Computed values

- trigonal Al$_{3}$CuLu$_{2}$ (space group P3m1): HSE calculated band gap E$_{g}$ 0.00 eV
- KTlI2 (space group R3m): GGA-PBEsol calculated lowest direct bandgap 2.679 eV